PBEsol ΔSCF on r2SCAN+rVV10 geometries gives an N atom (bonded to 2 C, and to Hf of the surface) of intact adsorbed pyridine on amino-functionalized (001) facet of monoclinic-phase HfO2, carrying 3.8 NH2 bridges and 3.8 OH bridges per nm² (areal coverage of 0.95 per square nanometer) (remark: its lab check passed, but had no case like this; the surface is metastable, as it has a lower form) a binding energy E_b of the nitrogen 1s level with respect to the vacuum level of the surface without adsorbates (calibrated to one measured line) of 404.49 eV.
PBEsol ΔSCF on r2SCAN+rVV10 geometries gives an N atom (bonded to 2 C and Ta, and to Si of the surface; N-C 1.49 to 1.50 Å, N-Ta 2.25 Å, N-surface Si 1.87 Å) of intact adsorbed Ta(NMe2)5 on bare (0001) face of beta-Si3N4 (areal coverage of 0.67 per square nanometer) (remark: its lab check passed, but had no case like this; the surface is metastable, as it has a lower form; at best metastable, as a reacted form is lower) a binding energy E_b of the nitrogen 1s level with respect to the vacuum level of the surface without adsorbates (calibrated to one measured line) of 405.48 eV and a XPS chemical shift of N 1s from the substrate component of 2.67 eV.